[transition-state theory on PBE0-D3(BJ)] the gas-phase reaction Sb(NEtMe)3 → SbH(NEtMe)2 + MeN=CHMe (remark: not checked against measurements): log10 of the high-pressure-limit unimolecular rate constant k∞ in s⁻¹ at 200 °C = -13.0, log10 of the high-pressure-limit unimolecular rate constant k∞ in s⁻¹ at 300 °C = -8.4, log10 of the high-pressure-limit unimolecular rate constant k∞ in s⁻¹ at 400 °C = -5.1
[transition-state theory on PBE0-D3(BJ)] the gas-phase reaction Si(OMe)3(OtBu) → Si(OH)(OMe)3 + Me2C=CH2 (remark: not checked against measurements): log10 of the high-pressure-limit unimolecular rate constant k∞ in s⁻¹ at 200 °C = -10.6, log10 of the high-pressure-limit unimolecular rate constant k∞ in s⁻¹ at 300 °C = -6.3, log10 of the high-pressure-limit unimolecular rate constant k∞ in s⁻¹ at 400 °C = -3.3
[transition-state theory on PBE0-D3(BJ)] gas-phase reaction B(NiPr2)3 → BH(NiPr2)2 + iPrN=CMe2 (remark: not checked against measurements): log10 of the high-pressure-limit unimolecular rate constant k∞ in s⁻¹ at 200 °C = -14.1, log10 of the high-pressure-limit unimolecular rate constant k∞ in s⁻¹ at 300 °C = -9.2, log10 of the high-pressure-limit unimolecular rate constant k∞ in s⁻¹ at 400 °C = -5.7
[transition-state theory on PBE0-D3(BJ)] gas-phase reaction SiPh(OMe)3 → SiHPh(OMe)2 + HCHO (remark: not checked against measurements): log10 of the high-pressure-limit unimolecular rate constant k∞ in s⁻¹ at 200 °C = -20.6, log10 of the high-pressure-limit unimolecular rate constant k∞ in s⁻¹ at 300 °C = -14.7, log10 of the high-pressure-limit unimolecular rate constant k∞ in s⁻¹ at 400 °C = -10.6
[transition-state theory on ωB97M-V//PBE0-D3(BJ)] gas-phase reaction Ge(NEtMe)4 → Ge(NHMe)(NEtMe)3 + C2H4 (remark: not checked against measurements): log10 of the high-pressure-limit unimolecular rate constant k∞ in s⁻¹ at 200 °C = -16.8, log10 of the high-pressure-limit unimolecular rate constant k∞ in s⁻¹ at 300 °C = -11.4, log10 of the high-pressure-limit unimolecular rate constant k∞ in s⁻¹ at 400 °C = -7.6
[transition-state theory on ωB97M-V//PBE0-D3(BJ)] the gas-phase reaction SnMe3Et → SnHMe3 + C2H4 (remark: not checked against measurements): log10 of the high-pressure-limit unimolecular rate constant k∞ in s⁻¹ at 200 °C = -23.9, log10 of the high-pressure-limit unimolecular rate constant k∞ in s⁻¹ at 300 °C = -17.4, log10 of the high-pressure-limit unimolecular rate constant k∞ in s⁻¹ at 400 °C = -12.8
[transition-state theory on CCSD(T)//PBE0-D3(BJ)] gas-phase reaction AlMe2(NHEt) → AlHMe2 + HN=CHMe (remark: not checked against measurements; the saddle lies below the separated products): log10 of the high-pressure-limit unimolecular rate constant k∞ in s⁻¹ at 200 °C = -4.3, log10 of the high-pressure-limit unimolecular rate constant k∞ in s⁻¹ at 300 °C = -1.3, log10 of the high-pressure-limit unimolecular rate constant k∞ in s⁻¹ at 400 °C = 0.8
[transition-state theory on ωB97M(2)//PBE0-D3(BJ)] gas-phase reaction AlMe2(OEt) → AlHMe2 + MeCHO (remark: not checked against measurements; the saddle lies below the separated products): log10 of the high-pressure-limit unimolecular rate constant k∞ in s⁻¹ at 200 °C = -4.9, log10 of the high-pressure-limit unimolecular rate constant k∞ in s⁻¹ at 300 °C = -1.7, log10 of the high-pressure-limit unimolecular rate constant k∞ in s⁻¹ at 400 °C = 0.5
[transition-state theory on r²SCAN-D4//PBE0-D3(BJ)] gas-phase reaction AlMe2(nPr) → AlHMe2 + propene (remark: not checked against measurements; the saddle lies below the separated products): log10 of the high-pressure-limit unimolecular rate constant k∞ in s⁻¹ at 200 °C = 1.2, log10 of the high-pressure-limit unimolecular rate constant k∞ in s⁻¹ at 300 °C = 3.2, log10 of the high-pressure-limit unimolecular rate constant k∞ in s⁻¹ at 400 °C = 4.7
[transition-state theory on CCSD(T)//PBE0-D3(BJ)] gas-phase reaction Pt(MeCp)HMe2 → Pt(MeCp)Me + CH4 (remark: not checked against measurements; the saddle lies below the separated products; a ground state's spin is unsure): log10 of the high-pressure-limit unimolecular rate constant k∞ in s⁻¹ at 200 °C = 5.1, log10 of the high-pressure-limit unimolecular rate constant k∞ in s⁻¹ at 300 °C = 6.6, log10 of the high-pressure-limit unimolecular rate constant k∞ in s⁻¹ at 400 °C = 7.6
[transition-state theory on CCSD(T)//PBE0-D3(BJ)] the gas-phase reaction AlMe2(NiPr2) → AlHMe2 + iPrN=CMe2 (remark: not checked against measurements; the saddle lies below the separated products): log10 of the high-pressure-limit unimolecular rate constant k∞ in s⁻¹ at 200 °C = -2.1, log10 of the high-pressure-limit unimolecular rate constant k∞ in s⁻¹ at 300 °C = 0.6, log10 of the high-pressure-limit unimolecular rate constant k∞ in s⁻¹ at 400 °C = 2.5
[transition-state theory on CCSD(T)//PBE0-D3(BJ)] gas-phase reaction In(NMe2)3 → InH(NMe2)2 + MeN=CH2 (remark: not checked against measurements): log10 of the high-pressure-limit unimolecular rate constant k∞ in s⁻¹ at 200 °C = -5.0, log10 of the high-pressure-limit unimolecular rate constant k∞ in s⁻¹ at 300 °C = -1.7, log10 of the high-pressure-limit unimolecular rate constant k∞ in s⁻¹ at 400 °C = 0.5
[transition-state theory on ωB97M-V//PBE0-D3(BJ)] gas-phase reaction SiH3(NiPr2) → SiH3(NHiPr) + propene (remark: not checked against measurements): log10 of the high-pressure-limit unimolecular rate constant k∞ in s⁻¹ at 200 °C = -18.6, log10 of the high-pressure-limit unimolecular rate constant k∞ in s⁻¹ at 300 °C = -13.0, log10 of the high-pressure-limit unimolecular rate constant k∞ in s⁻¹ at 400 °C = -9.0
[transition-state theory on CCSD(T)//PBE0-D3(BJ)] gas-phase reaction SeH(OtBu) → Se + tBuOH (remark: not checked against measurements; the products need a change of spin): log10 of the high-pressure-limit unimolecular rate constant k∞ in s⁻¹ at 200 °C = -4.8, log10 of the high-pressure-limit unimolecular rate constant k∞ in s⁻¹ at 300 °C = -1.6, log10 of the high-pressure-limit unimolecular rate constant k∞ in s⁻¹ at 400 °C = 0.6
[transition-state theory on ωB97M-V//PBE0-D3(BJ)] gas-phase reaction GeH3(OEt) → GeH4 + MeCHO (remark: not checked against measurements): log10 of the high-pressure-limit unimolecular rate constant k∞ in s⁻¹ at 200 °C = -16.4, log10 of the high-pressure-limit unimolecular rate constant k∞ in s⁻¹ at 300 °C = -11.1, log10 of the high-pressure-limit unimolecular rate constant k∞ in s⁻¹ at 400 °C = -7.5
[transition-state theory on CCSD(T)//PBE0-D3(BJ)] gas-phase reaction BCl2(NHEt) → BHCl2 + HN=CHMe (remark: not checked against measurements): log10 of the high-pressure-limit unimolecular rate constant k∞ in s⁻¹ at 200 °C = -14.6, log10 of the high-pressure-limit unimolecular rate constant k∞ in s⁻¹ at 300 °C = -9.8, log10 of the high-pressure-limit unimolecular rate constant k∞ in s⁻¹ at 400 °C = -6.4
[transition-state theory on ωB97M-V//PBE0-D3(BJ)] gas-phase reaction ZnMe(tBu) → ZnHMe + Me2C=CH2 (remark: not checked against measurements): log10 of the high-pressure-limit unimolecular rate constant k∞ in s⁻¹ at 200 °C = -8.1, log10 of the high-pressure-limit unimolecular rate constant k∞ in s⁻¹ at 300 °C = -4.3, log10 of the high-pressure-limit unimolecular rate constant k∞ in s⁻¹ at 400 °C = -1.5
[transition-state theory on PBE0-D3(BJ)] gas-phase reaction GaMe2(OEt) → GaMe2(OH) + C2H4 (remark: not checked against measurements): log10 of the high-pressure-limit unimolecular rate constant k∞ in s⁻¹ at 200 °C = -14.8, log10 of the high-pressure-limit unimolecular rate constant k∞ in s⁻¹ at 300 °C = -9.8, log10 of the high-pressure-limit unimolecular rate constant k∞ in s⁻¹ at 400 °C = -6.2
[transition-state theory on ωB97M-V//PBE0-D3(BJ)] gas-phase reaction SiH3(OMe) → SiH4 + HCHO (remark: not checked against measurements): log10 of the high-pressure-limit unimolecular rate constant k∞ in s⁻¹ at 200 °C = -21.5, log10 of the high-pressure-limit unimolecular rate constant k∞ in s⁻¹ at 300 °C = -15.5, log10 of the high-pressure-limit unimolecular rate constant k∞ in s⁻¹ at 400 °C = -11.2
[transition-state theory on ωB97M(2)//PBE0-D3(BJ)] gas-phase reaction SiH3(NHtBu) → SiH2 + tBuNH2 (remark: not checked against measurements): log10 of the high-pressure-limit unimolecular rate constant k∞ in s⁻¹ at 200 °C = -19.1, log10 of the high-pressure-limit unimolecular rate constant k∞ in s⁻¹ at 300 °C = -13.4, log10 of the high-pressure-limit unimolecular rate constant k∞ in s⁻¹ at 400 °C = -9.5
[transition-state theory on ωB97M-V//PBE0-D3(BJ)] gas-phase reaction Nb(NEt2)5 → Nb(NHEt)(NEt2)4 + C2H4 (remark: not checked against measurements): log10 of the high-pressure-limit unimolecular rate constant k∞ in s⁻¹ at 200 °C = -16.7, log10 of the high-pressure-limit unimolecular rate constant k∞ in s⁻¹ at 300 °C = -11.4, log10 of the high-pressure-limit unimolecular rate constant k∞ in s⁻¹ at 400 °C = -7.6
[transition-state theory on r²SCAN-D4//PBE0-D3(BJ)] the gas-phase reaction BCl2(OMe) → BHCl2 + HCHO (remark: not checked against measurements): log10 of the high-pressure-limit unimolecular rate constant k∞ in s⁻¹ at 200 °C = -17.2, log10 of the high-pressure-limit unimolecular rate constant k∞ in s⁻¹ at 300 °C = -11.9, log10 of the high-pressure-limit unimolecular rate constant k∞ in s⁻¹ at 400 °C = -8.1
[transition-state theory on CCSD(T)//PBE0-D3(BJ)] gas-phase reaction S(OMe)2 → SH(OMe) + HCHO (remark: not checked against measurements): log10 of the high-pressure-limit unimolecular rate constant k∞ in s⁻¹ at 200 °C = -22.8, log10 of the high-pressure-limit unimolecular rate constant k∞ in s⁻¹ at 300 °C = -16.4, log10 of the high-pressure-limit unimolecular rate constant k∞ in s⁻¹ at 400 °C = -12.0
[transition-state theory on CCSD(T)//PBE0-D3(BJ)] the gas-phase reaction BCl2(NEt2) → BHCl2 + EtN=CHMe (remark: not checked against measurements): log10 of the high-pressure-limit unimolecular rate constant k∞ in s⁻¹ at 200 °C = -14.6, log10 of the high-pressure-limit unimolecular rate constant k∞ in s⁻¹ at 300 °C = -9.7, log10 of the high-pressure-limit unimolecular rate constant k∞ in s⁻¹ at 400 °C = -6.2
[transition-state theory on PBE0-D3(BJ)] gas-phase reaction SiF3(NEt2) → SiHF3 + EtN=CHMe (remark: not checked against measurements): log10 of the high-pressure-limit unimolecular rate constant k∞ in s⁻¹ at 200 °C = -18.9, log10 of the high-pressure-limit unimolecular rate constant k∞ in s⁻¹ at 300 °C = -13.3, log10 of the high-pressure-limit unimolecular rate constant k∞ in s⁻¹ at 400 °C = -9.4
[transition-state theory on ωB97M-V//PBE0-D3(BJ)] the gas-phase reaction Ti(NMe2)3(NEt2) → Ti(NHEt)(NMe2)3 + C2H4 (remark: not checked against measurements): log10 of the high-pressure-limit unimolecular rate constant k∞ in s⁻¹ at 200 °C = -17.3, log10 of the high-pressure-limit unimolecular rate constant k∞ in s⁻¹ at 300 °C = -12.0, log10 of the high-pressure-limit unimolecular rate constant k∞ in s⁻¹ at 400 °C = -8.3
[transition-state theory on ωB97M(2)//PBE0-D3(BJ)] the gas-phase reaction Sc(tBu)3 → ScH(tBu)2 + Me2C=CH2 (remark: not checked against measurements; the saddle lies below the separated products): log10 of the high-pressure-limit unimolecular rate constant k∞ in s⁻¹ at 200 °C = 5.0, log10 of the high-pressure-limit unimolecular rate constant k∞ in s⁻¹ at 300 °C = 6.5, log10 of the high-pressure-limit unimolecular rate constant k∞ in s⁻¹ at 400 °C = 7.5
[transition-state theory on ωB97M(2)//PBE0-D3(BJ)] gas-phase reaction Sn(iPr)(NMe2)3 → SnH(iPr)(NMe2)2 + MeN=CH2 (remark: not checked against measurements): log10 of the high-pressure-limit unimolecular rate constant k∞ in s⁻¹ at 200 °C = -13.7, log10 of the high-pressure-limit unimolecular rate constant k∞ in s⁻¹ at 300 °C = -8.9, log10 of the high-pressure-limit unimolecular rate constant k∞ in s⁻¹ at 400 °C = -5.6
[transition-state theory on ωB97M-V//PBE0-D3(BJ)] the gas-phase reaction ZnCl(NHEt) → ZnCl(NH2) + C2H4 (remark: not checked against measurements): log10 of the high-pressure-limit unimolecular rate constant k∞ in s⁻¹ at 200 °C = -17.6, log10 of the high-pressure-limit unimolecular rate constant k∞ in s⁻¹ at 300 °C = -12.3, log10 of the high-pressure-limit unimolecular rate constant k∞ in s⁻¹ at 400 °C = -8.5
[transition-state theory on CCSD(T)//PBE0-D3(BJ)] gas-phase reaction SiMe3(NEt2) → SiMe3(NHEt) + C2H4 (remark: not checked against measurements): log10 of the high-pressure-limit unimolecular rate constant k∞ in s⁻¹ at 200 °C = -17.9, log10 of the high-pressure-limit unimolecular rate constant k∞ in s⁻¹ at 300 °C = -12.4, log10 of the high-pressure-limit unimolecular rate constant k∞ in s⁻¹ at 400 °C = -8.6
[transition-state theory on ωB97M-V//PBE0-D3(BJ)] gas-phase reaction SnH3(NiPr2) → SnH4 + iPrN=CMe2 (remark: not checked against measurements): log10 of the high-pressure-limit unimolecular rate constant k∞ in s⁻¹ at 200 °C = -13.5, log10 of the high-pressure-limit unimolecular rate constant k∞ in s⁻¹ at 300 °C = -8.8, log10 of the high-pressure-limit unimolecular rate constant k∞ in s⁻¹ at 400 °C = -5.4
[transition-state theory on CCSD(T)//PBE0-D3(BJ)] gas-phase reaction PH2(vinyl) → PH3 + C2H2 (remark: not checked against measurements): log10 of the high-pressure-limit unimolecular rate constant k∞ in s⁻¹ at 200 °C = -23.0, log10 of the high-pressure-limit unimolecular rate constant k∞ in s⁻¹ at 300 °C = -16.7, log10 of the high-pressure-limit unimolecular rate constant k∞ in s⁻¹ at 400 °C = -12.2